DFT results

Task: estimate the r2SCAN+rVV10 result for a rearranged form of amorphous InGaZnO4 with OH, after replacing 1.7 OH per nm² by Cl (1.16 nm² cell) (remark: from a provisional projection; one patch of a glass that a learned potential made).
Answer: back-bond strength as mean ICOHP before modification, Ga–O bonds that stay intact at surface Ga bonding to 1 added Cl -6.12 eV and mean ICOHP of remaining gallium–oxygen back bonds after the modification at surface Ga attached to 1 added Cl -6.13 eV

Task: estimate the r2SCAN+rVV10 result for initially bare anatase TiO2(101), after adsorbing 1.7 HBr per nm² (1.16 nm² cell) (remark: from a provisional projection).
Answer: back-bond strength as mean ICOHP before modification, Ti–O bonds that stay intact at surface Ti bonding to 1 added Br -4.78 eV and mean ICOHP of remaining titanium–oxygen back bonds after the modification at surface Ti attached to 1 added Br -4.01 eV

Task: estimate the r2SCAN+rVV10 result for initially bare wurtzite ZnO(10-10) with 4.5 × 10¹⁴ O cm⁻² each replaced by 2 Cl (cell area 1.34 nm²) (remark: a rebuilt layer, which a real surface needn't reach; from a provisional projection).
Answer: back-bond strength as mean ICOHP before modification, Zn–O bonds that stay intact at surface Zn bonding to 1 added Cl -2.19 eV and mean ICOHP of remaining zinc–oxygen back bonds after the modification at surface Zn attached to 1 added Cl -2.10 eV

Task: estimate the r2SCAN+rVV10 result for initially adsorbate-free monoclinic HfO2(001) (restructured, HF uptake of 5.7 molecules nm⁻²) (cell area 1.05 nm²) (remark: a rebuilt layer, which a real surface needn't reach; from a provisional projection).
Answer: back-bond strength as mean ICOHP before modification, Hf–O bonds that stay intact at surface Hf bonding to 1 added F -5.22 eV and mean ICOHP of remaining hafnium–oxygen back bonds after the modification at surface Hf attached to 1 added F -4.74 eV

Task: estimate the r2SCAN+rVV10 result for bromine-modified In2O3(111) (bixbyite, bare starting surface, 5.1 substitutions/nm², each replacing one O with 2 Br) (cell area 1.78 nm²) (remark: a rebuilt layer, which a real surface needn't reach; from a provisional projection).
Answer: back-bond strength as mean ICOHP before modification, In–O bonds that stay intact at surface In bonding to 1 added Br -3.58 eV and mean ICOHP of remaining indium–oxygen back bonds after the modification at surface In attached to 1 added Br -3.60 eV

Task: estimate the r2SCAN+rVV10 result for rearranged bare β-Ga2O3(010) after HF adsorption to a coverage of 15.3 nm⁻² (cell area 1.37 nm²) (remark: a rebuilt layer, which a real surface needn't reach; from a provisional projection).
Answer: back-bond strength as mean ICOHP before modification, Ga–O bonds that stay intact at surface Ga bonding to 2 added F -4.66 eV and mean ICOHP of remaining gallium–oxygen back bonds after the modification at surface Ga attached to 2 added F -4.66 eV

Q: What does r2SCAN+rVV10 give for α-cristobalite SiO2(101) with 4.9 single silanols per nm², after replacing 2.5 OH per nm² by F (1.63 nm² cell) (remark: from a provisional projection)?
A: The back-bond strength as mean ICOHP before modification, Si–O bonds that stay intact at surface Si bonding to 1 added F is -8.98 eV and the mean ICOHP of remaining silicon–oxygen back bonds after the modification at surface Si attached to 1 added F is -9.11 eV.

Task: estimate the r2SCAN+rVV10 result for originally adsorbate-free amorphous Al2O3 following oxygen-to-fluorine exchange (9.9 O removed per nm², 2 F added per O removed) (cell area 1.11 nm²) (remark: a rebuilt layer, which a real surface needn't reach; from a provisional projection; one patch of a glass that a learned potential made; the slab may be too thin).
Answer: ⟨ICOHP⟩ of intact Al–O back bonds before modification (lifted surface Al bearing 4 added F) -6.14 eV and bond-averaged ICOHP after modification between a lifted surface Al bound to 4 added F and the O neighbours to which it is still back-bonded -5.73 eV

Task: estimate the r2SCAN+rVV10 result for hydroxylated bixbyite Y2O3(111) (3.1 bridging OH/nm²) after adsorption of 3.1 HF/nm² (cell area 1.94 nm²) (remark: a rebuilt layer, which a real surface needn't reach; from a provisional projection).
Answer: back-bond strength as mean ICOHP before modification, Y–O bonds that stay intact at surface Y bonding to 1 added F -3.54 eV and mean ICOHP of remaining yttrium–oxygen back bonds after the modification at surface Y attached to 1 added F -3.28 eV

Task: estimate the r2SCAN+rVV10 result for initially bare monoclinic ZrO2(-111), after replacing 1.5 O per nm² by 2 Cl each (1.33 nm² cell) (remark: from a provisional projection).
Answer: back-bond strength as mean ICOHP before modification, Zr–O bonds that stay intact at surface Zr bonding to 1 added Cl -3.97 eV and mean ICOHP of remaining zirconium–oxygen back bonds after the modification at surface Zr attached to 1 added Cl -4.03 eV

Task: estimate the r2SCAN+rVV10 result for reconstructed hydroxylated hexagonal La2O3(0001) with OH groups after adsorption of 6.7 HCl/nm² (cell area 1.20 nm²) (remark: a rebuilt layer, which a real surface needn't reach; from a provisional projection).
Answer: back-bond strength as mean ICOHP before modification, La–O bonds that stay intact at surface La bonding to 1 added Cl -3.22 eV and mean ICOHP of remaining lanthanum–oxygen back bonds after the modification at surface La attached to 1 added Cl -3.46 eV

Q: What does r2SCAN+rVV10 give for the previously adsorbate-free (100) face of MgO loaded with 11.4 HBr per square nanometer (cell area 1.41 nm²) (remark: a rebuilt layer, which a real surface needn't reach; from a provisional projection)?
A: The back-bond strength as mean ICOHP before modification, Mg–O bonds that stay intact at surface Mg bonding to 1 added Br is -1.38 eV and the mean ICOHP of remaining magnesium–oxygen back bonds after the modification at surface Mg attached to 1 added Br is -1.34 eV.